According to PBEsol, Sr$_{2}$SH$_{2}$ (space group I4/mmm, #139) has an electron band mass of 0.45 m0.

According to optB88-vdW+U, thortveitite-type cobalt pyroarsenate has an electron band mass of 0.35 m0.